First-principles data

ordered Sr0.5Ca0.5NbO3 (Pmm2) | r2SCAN | volume: 14 Å³ per atom
MgMnSe2 (Pmma) | r2SCAN | formation energy: -1.2 eV per atom